Simulation summary

According to LAK on r²SCAN geometries, an O atom (bonded to 4 In; 2.81 Å from the defect) at an O vacancy (charge +2; the missing O was bonded to 3 In and 1 Zn; nearest metals In at 2.4 Å, In at 2.5 Å, In at 2.6 Å, Zn at 2.8 Å and In at 3.5 Å) in amorphous In-Ga-Zn oxide (In:Ga:Zn = 3:1:2) (remark: such values missed their lab check; a learned potential made the glass) has a C_Q(¹⁷O) of 2.70 MHz.
According to LAK on r²SCAN geometries, an O atom (bonded to 2 In and 1 Ga at 1.86 to 2.13 Å) (the higher in coupling of 2 such) in amorphous In-Ga-Zn-O (In:Ga:Zn = 1:2:1) (quenched structure 4, no defects) (remark: such values missed their lab check; a learned potential made the glass) has a C_Q(¹⁷O) of 6.29 MHz.
At the r²SCAN level, an O atom (bonded to 1 In, 1 Ga and 2 Zn; 3.76 Å from the defect) at an O vacancy (charge +2; the missing O was bonded to 1 Ga and 3 Zn; nearest metals Zn at 2.2 Å, Zn at 2.4 Å, Ga at 2.4 Å, Zn at 2.6 Å and Ga at 3.1 Å) in amorphous In-Ga-Zn oxide (In:Ga:Zn = 1:1:4) (remark: such values missed their lab check; a learned potential made the glass) shows a C_Q(¹⁷O) of -2.26 MHz and an electric-field-gradient (EFG) asymmetry η of 0.87.
At the HSE06 on r²SCAN geometries level, an O atom (bonded to 2 In and 1 Ga; 3.75 Å from the defect) at interstitial H (charge +1; as a hydroxyl; nearest metals Zn at 2.4 Å, Zn at 2.5 Å, Zn at 2.6 Å, Ga at 2.6 Å and In at 2.6 Å) in amorphous InGaZnO4 (cooled at 270 K/ps) (remark: such values missed their lab check; a learned potential made the glass) shows a C_Q(¹⁷O) of 3.35 MHz.
At the r²SCAN level, an O atom (bonded to 2 In and 1 Ga; 3.73 Å from the defect) at interstitial H (charge -1; as H on metal; nearest metals In at 1.8 Å, In at 2.0 Å, Ga at 2.8 Å, In at 3.1 Å and Zn at 3.2 Å) in amorphous In-Ga-Zn-O (In:Ga:Zn = 2:2:1) (remark: such values missed their lab check; a learned potential made the glass; usually not the lowest form at this charge) shows a C_Q(¹⁷O) of 4.21 MHz and an electric-field-gradient (EFG) asymmetry η of 0.07.
According to HSE06 on r²SCAN geometries, an O atom (bonded to 3 In; 3.15 Å from the defect) at interstitial H (charge +1; as a hydroxyl; nearest metals In at 2.6 Å, Zn at 2.6 Å, In at 2.6 Å, In at 2.6 Å and In at 2.7 Å) in amorphous In-Ga-Zn oxide (In:Ga:Zn = 5:1:3) (remark: such values missed their lab check; a learned potential made the glass) has a C_Q(¹⁷O) of -2.98 MHz.
According to LAK on r²SCAN geometries, an O atom (bonded to 3 Ga; 2.79 Å from the defect) at an O vacancy (charge +2; the missing O was bonded to 3 Ga; nearest metals Ga at 2.6 Å, Ga at 2.8 Å, Ga at 2.8 Å, Ga at 3.0 Å and Ga at 3.2 Å) in amorphous Ga2O3 (remark: such values missed their lab check; a learned potential made the glass) has a C_Q(¹⁷O) of 5.09 MHz.
According to HSE06 on r²SCAN geometries, an O atom (bonded to 1 In, 1 Ga and 1 Zn; 3.15 Å from the defect) at an O vacancy holding two H (charge +2; as one H on metal and a hydroxyl; the missing O was bonded to 2 In and 2 Zn; nearest metals In at 2.0 Å, Zn at 2.2 Å, In at 2.4 Å, Zn at 2.7 Å and Zn at 3.1 Å) in amorphous In-Ga-Zn oxide (In:Ga:Zn = 3:1:1) (remark: such values missed their lab check; a learned potential made the glass) has a C_Q(¹⁷O) of 4.23 MHz.
According to LAK on r²SCAN geometries, an O atom (bonded to 3 In; to 4 In without the defect; 2.46 Å from the defect) at an O vacancy holding two H (charge +2; as one H on metal and a hydroxyl; the missing O was bonded to 4 In; nearest metals In at 2.0 Å, In at 2.1 Å, In at 2.4 Å, In at 2.6 Å and In at 3.5 Å) in a-InZnO (In:Zn = 1:1) (remark: such values missed their lab check; a learned potential made the glass) has a C_Q(¹⁷O) of 4.16 MHz.
According to r²SCAN, an O atom (bonded to 1 In and 2 Ga; 2.48 Å from the defect) at an O vacancy (charge +2; the missing O was bonded to 1 In, 1 Ga and 1 Zn; nearest metals In at 2.4 Å, Zn at 2.4 Å, Ga at 3.2 Å, Ga at 3.3 Å and In at 3.4 Å) in amorphous In-Ga-Zn oxide (In:Ga:Zn = 1:3:2) (remark: such values missed their lab check; a learned potential made the glass; includes a lasting rearrangement of the glass) has a C_Q(¹⁷O) of 6.71 MHz and an electric-field-gradient (EFG) asymmetry η of 0.56.
According to HSE06 on r²SCAN geometries, an O atom (bonded to 3 In and 1 Zn; 3.94 Å from the defect) at interstitial H (charge +1; as a hydroxyl; nearest metals Zn at 2.4 Å, Zn at 2.4 Å, Zn at 2.6 Å, Zn at 2.7 Å and Zn at 2.7 Å) in a-InZnO (In:Zn = 1:5) (remark: such values missed their lab check; a learned potential made the glass) has a C_Q(¹⁷O) of 3.44 MHz.
According to HSE06 on r²SCAN geometries, an O atom (bonded to 2 In and 2 Zn; 3.45 Å from the defect) at an O vacancy holding two H (charge +2; as one H on metal and a hydroxyl; the missing O was bonded to 1 In, 1 Ga and 2 Zn; nearest metals In at 2.0 Å, Zn at 2.2 Å, Zn at 2.4 Å, Ga at 2.6 Å and Zn at 3.5 Å) in amorphous In-Ga-Zn-O (In:Ga:Zn = 1:1:2) (remark: such values missed their lab check; a learned potential made the glass; includes a lasting rearrangement of the glass) has a C_Q(¹⁷O) of 4.28 MHz.